At the HSE level, Tl2PdHgCl6 (C2/m) shows a calculated min. direct gap of 3.089 eV.